First-principles data

[TASK] an O vacancy with added N near the interface of amorphous ZrO2 on amorphous SiO2, 0.3 Å into the amorphous ZrO2 from interface 1 (remark: one site in one model; a metastable level in HSE06; the defect moves or rebonds away from this site; includes a wider rearrangement of the stack; the same calculation in HSE06 missed its lab check): trap energy E_T − E_V for the +3/+2 transition, with respect to the a-ZrO₂ valence band = 1.06 eV
[HISS] near-interfacial H_i defect in an a-ZrO₂/a-Al₂O₃ stack, within amorphous ZrO₂, 4.2 Å off interface 2, attached to 1 O in charge state q = +1, to 2 Zr in charge state q = -2 (remark: one site in one model; the glass itself may hold the carrier; the same calculation in HSE06 missed its lab check): trap energy E_T − E_V for the -1/-2 transition, with respect to the a-ZrO₂ valence band = 5.52 eV